{"compound": "Co2NiTi", "space_group": "P4/mmm", "system": "pressurized to 2.5 GPa", "method": "SCAN", "remark": "doubtful", "density of states within about 0.2 eV of the Fermi level [states/eV per atom]": 0.377, "mean Fermi velocity [10⁵ m/s]": 3.876, "spin polarisation near the Fermi level [%]": -85.15, "largest spin moment on one atom [μB]": 1.366}
{"compound": "ZnZrO3 (zinc zirconate)", "space_group": "R3c", "system": "fixed ZnTiO3 cell", "method": "WC", "calculated band gap [eV]": 4.17}
{"compound": "Al4Ni7Pt", "space_group": "Pm", "method": "r2SCAN+rVV10", "density of states within about 0.4 eV of the Fermi level [states/eV per atom]": 0.572}
{"compound": "Cu3Nb2Ni", "space_group": "P63/mmc", "method": "MACE-MPA-0 (machine-learned potential)", "remark": "without LO-TO splitting", "top optical phonon [cm-1]": 320}